[CHGNet 0.3.0 (machine-learned potential)] SrCoCu2O4 in P4/mmm (remark: without LO-TO splitting): highest optical phonon frequency at Γ = 558 cm^-1
[DFT-PBEsol] MnCoAl in P4/nmm (remark: without LO-TO splitting): highest optical phonon frequency at Γ = 360 cm^-1
[DFT-HSE06] RhTi₂ in I4/mmm, -1.2% (001) biaxial strain (remark: without LO-TO splitting): highest optical phonon frequency at Γ = 370 cm^-1
[DFT-PBEsol] Nb₃Ta₂Ti in P4/mmm, lattice fixed to that of TiTa₂Mo₃ (remark: without LO-TO splitting): highest optical phonon frequency at Γ = 237 cm^-1